Calculated properties

0.25 ML O(hcp)/Ru(0001)-(2×2), Ge atom (in Cl2Ge; bonded to 2 Cl, and to O and Ru of the surface) of reacted GeCl4 (split into Cl2Ge (on O and Ru) and 2 × Cl (on Ru)), 0.99 nm⁻² coverage | RPBE ΔSCF on r2SCAN+rVV10 geometries (remark: not checked against measurements; a 3p hole stands in for the 3d one; other products may be lower) | work-function-corrected Ge 3d5/2 binding energy shift vs. Ge with 4 bonded Cl neighbours in GeCl4 vapour (Φ of the adsorbate-free surface added) -4.09 eV